Calculated properties

With DD-PBE0 on HSE06 geometries, we obtain for V_Ge in tetragonal germanium oxide (charge -1, spin 1/2, about Cs symmetry, nucleus: Ge with 6 O at 1.73 to 2.03 Å, 2.86 Å from the atom with the most spin) (remark: the state is in doubt) a quadrupole coupling eQVzz/h of ⁷³Ge of 49.8 MHz and a net spin on the atom (in its Voronoi cell) of -0.002 electrons.